Calculated properties

formula, case, theory, remark, result
anatase TiO2 with 4 Sb_Ti + 1 Ti vacancy per 12 f.u., "space group P1, fully optimized lattice, most stable atomic arrangement found", r2SCAN+rVV10, not checked against measurements, average Ti bond length 1.937 Å; effective coordination number (ECoN) of Ti 5.5; average Sb bond length 1.975 Å; effective coordination number (ECoN) of Sb 5.9
perovskite (BaTiO3)_8 cell with Zn occupying 1 and Nb occupying 2 of the Ti positions, "lowest in energy of the arrangements tried, relaxed to σ_ij = 0, Cm space group", r2SCAN+rVV10, not checked against measurements, average Ti bond length 1.945 Å; shortest Ti–ligand distance 1.839 Å; effective coordination number (ECoN) of Ti 5; largest Ti displacement magnitude u_max from ideal positions 0.21 Å; largest O displacement magnitude u_max from ideal positions 0.14 Å